We ran HSE on Mo2CrPdN (P4/mmm) (remark: doubtful) and found that its net magnetic moment μ is 0.2 Bohr magnetons per atom.